DFT results

monoclinic HfO2, aluminum-vacancy pair (AlHf–VO), charge +2, spin 1/2, on the O site with 3 Hf at a mean 2.08 Å, about C1 symmetry, nucleus: O with 3 Hf at 2.02 to 2.21 Å, 2.56 Å from the atom with the most spin | DD-PBE0 on HSE06 geometries | ¹⁷O Fermi contact term -14.9 MHz | uniaxial hyperfine constant b of the oxygen-17 nucleus (A∥ = a + 2b) -9.75 MHz | ¹⁷O quadrupole coupling constant -1.21 MHz | local spin population from Voronoi analysis 0.054 electrons
a-InGaZnO4 model prepared by cooling at 270 K/ps, Zn atom (neighbours O at 1.89, 2.06, 2.17 and 2.19 Å; nearest metal Zn at 2.96 Å; 4.45 Å from the defect) at an O vacancy (charge +1; the missing O was bonded to 3 In and 1 Ga; nearest metals In at 1.5 Å, In at 2.1 Å, In at 2.4 Å, Ga at 2.8 Å and In at 3.6 Å) | HSE06 on r²SCAN geometries (remark: a learned potential made the glass; this form is never the stable one in HSE06) | local s spin magnetization inside the PAW sphere 0.004 electrons | np↑ − np↓ within the atomic PAW sphere 0.002 electrons | d-projected spin population within the atomic PAW sphere 0.001 electrons
SiBr2 adsorbed on Mo(110) | r²SCAN+rVV10//rev-vdW-DF2 (remark: the same calculation in rev-vdW-DF2 missed its lab check on binding energies; some starts fell apart, so it may be short-lived) | adsorption free energy in the harmonic approximation at 200 °C and 10 Pa -2.44 eV | adsorption free energy in the harmonic approximation at 300 °C and 10 Pa -2.19 eV | adsorption free energy in the harmonic approximation at 400 °C and 10 Pa -1.93 eV
amorphous multicomponent oxide with In, Ga and Zn cations in a mole ratio of 1:3:6, Zn atom (bonded to 5 O; 2.66 Å from the defect) at interstitial H (charge +1; as a hydroxyl; nearest metals Zn at 2.5 Å, Zn at 2.7 Å, In at 2.7 Å, Zn at 2.7 Å and Ga at 2.8 Å) | r²SCAN (remark: not checked against measurements; a learned potential made the glass; includes a lasting rearrangement of the glass; without the cell's charged background, about 0.2 eV higher per unit of positive charge; with the core hole its sign may differ) | ΔEB(Zn 1s, initial state) with respect to the pristine-film Zn average -0.35 eV | initial-state contribution to the Zn 1s binding energy shift, referenced to the same atom with no defect present 0.24 eV